Compound	Case	Functional	Remark	Result
bare Mo(110)	surface Mo atom (bonded to 10 Mo, and to C and O of the adsorbate; 0.1 Å above the adsorbate-free surface's top heavy atom) beside reacted COS (split into CO (on Mo) and S (on Mo)), coverage 0.89 per nm²	r²SCAN on r²SCAN+rVV10 geometries	other products may be lower	initial-state Bader charge of Mo (no core hole) 0.27 e; Mo Bader charge (core-hole state, incl. hole charge) -0.16 e
dried amorphous SiO2, with strained, exposed Si and 1.4 free OH per nm²	Mo atom (in Cl4MoO; bonded to O and 4 Cl, and to O of the surface) of reacted MoOCl4 (inserted into a surface Si-O bond), coverage 0.69 per nm²	r²SCAN on r²SCAN+rVV10 geometries	one small patch, and a learned potential made the glass; the surface is metastable, as it has a lower form; other products may be lower	initial-state Bader charge of Mo (no core hole) 2.53 e
one Mo atom on free-standing monolayer 1H-WS2 with one W vacancy	where it lands	r²SCAN+rVV10	-	electrons lost by Mo according to Bader charge analysis 1.30 e; m_Hirshfeld(Mo) 0.00 μB; net spin moment 0 μB; minimum Mo–S distance 2.41 Å; minimum Mo–W distance 3.17 Å